DFT results

crystal & symmetry & case & theory & remark & ²⁷Al Fermi contact coupling A$_{iso}$ [MHz] & ²⁷Al anisotropic hyperfine constant b (A∥ = a + 2b) [MHz] \\
\hline
theta-Al$_2$O$_3$ & C2/m, #12 & N substitutional on O neighboring a Ga substitutional on Al, charge 0, spin 1/2, on the Al site with 4 O at a mean 1.77 Å and the O site with 3 Al at a mean 1.79 Å, about C1 symmetry, nucleus: Al with 5 O at 1.88 to 2.02 Å and 1 N at 1.90 Å, 1.9 Å from the atom with the most spin & hybrid DFT (HSE06) & the isotropic part lacks core polarization & -29.3 & 0.81 \\
w-AlN & - & Hf substitutional on Al neighboring a Ge substitutional on Al, charge +1, spin 1/2, about C1 symmetry, nucleus: Al with 4 N at 1.87 to 1.90 Å, 3.15 Å from the atom with the most spin & DD-PBE0 on HSE06 geometries & this charge is never the stable one; the isotropic part lacks core polarization & 18.6 & 1.47 \\
ordered Hf$_{0.5}$Zr$_{0.5}$O$_2$ & Pc, #7 & Y substitutional on Hf neighboring an Al substitutional on Zr, polar orthorhombic phase, Hf and Zr in alternate (001) planes, charge -1, spin 1/2, about C1 symmetry, nucleus: Al with 6 O at 1.92 to 2.01 Å, part of the defect, 1.92 Å from the atom with the most spin & DD-PBE0 on HSE06 geometries & this charge is never the stable one; the isotropic part lacks core polarization & -25.9 & 1.07 \\